The (100) surface of Ga3Al2As5 (space group I-4m2) (6.0 Å film) was studied in LDA, where its ionisation energy equals 5.22 eV.
Within TASK, O substituting for N in a sheet of AlB2N3 (16.7% O) (remark: doubtful) is found to have an ionisation energy of 4.09 eV.
Within r2SCAN, the (11-20) face of CoRhF6 (space group R-3, no. 148) (7.4 Å thick layer) is found to have an ionisation energy of 7.72 eV.
The (010) face of CsVCl6 (space group C2/m, no. 12) (10.3 Å thick layer) was studied in PBEsol, where its ionisation energy equals 7.06 eV.